Formula, System, Method, Remark, Out-of-plane electric field in the film (negative if it opposes the polarization) [MV/cm]
a shorted capacitor of polar (Pca21) Hf0.5Zr0.5O2 (001) between Mo(110) electrodes, "8 cation planes thick, ordered alloy, bcc Mo strained to fit the film, abrupt single-domain model, polarization counted from cubic fluorite, with 1/6 O removed for each outermost cation at its top interface, polarized away from the top interface", RPBE on r2SCAN+rVV10 geometries, not checked against measurements, -0.6
ferroelectric Pca2_1 Hf0.5Zr0.5O2(111) film sandwiched between Ru(0001) electrodes under short-circuit conditions, "6 cation planes thick, ordered alloy, hcp Ru strained to fit the film, abrupt single-domain model, polarization counted from cubic fluorite, with Sr in place of all the outermost cations and 1 O removed for each outermost cation at its top interface, polarized toward the top interface", LDA on r2SCAN+rVV10 geometries, "not checked against measurements; rough, as the potential in the film isn't linear", 6.5
ferroelectric Pca2_1 Hf0.5Zr0.5O2(001) film sandwiched between W(110) electrodes under short-circuit conditions, "8 cation layers thick, ordered alloy, bcc W strained to match the film, abrupt interfaces, single domain, polarization referenced to cubic fluorite", RPBE on r2SCAN+rVV10 geometries, not checked against measurements, 2.6
short-circuited TiN(111)/Hf0.5Zr0.5O2(001)/TiN(111) capacitor with a polar Pca2_1 film and Ti-terminated electrodes, "8 cation planes thick, ordered alloy, rock-salt TiN strained to fit the film, abrupt single-domain model, polarization counted from cubic fluorite, with Nb in place of all the outermost cations and 1/2 O added for each outermost cation at its top interface, polarized toward the top interface", PBEsol on r2SCAN+rVV10 geometries, not checked against measurements, 1.9